Calculated properties

Within HSE06, interstitial H near the interface of SiO2 on 4H-SiC(11-20) (1.5 Å into the 4H-SiC from interface 1, bonded to 1 C + 1 Si at charge +1, bonded to 2 Si at charge -1) (remark: one site in one model; shallow levels aren't counted) is found to have a stable charge with the Fermi level at the VBM of 4H-SiC of 1 e and a stable charge with the Fermi level at the CBM of 4H-SiC of -1 e.
Within r2SCAN, a vacancy on the Si site near the Al2O3-on-4H-SiC(0001) interface (4.0 Å into the 4H-SiC from interface 2, the C face, (000-1), of 4H-SiC against Al2O3, at a site bonded to 4 C) (remark: one site in one model; shallow levels aren't counted; the defect moves or rebonds away from this site; includes a wider rearrangement of the stack; involves a charge that breaks a bond of the interface's own) is found to have a stable charge with the Fermi level at the VBM of 4H-SiC of 2 e and a stable charge with the Fermi level at the CBM of 4H-SiC of -3 e.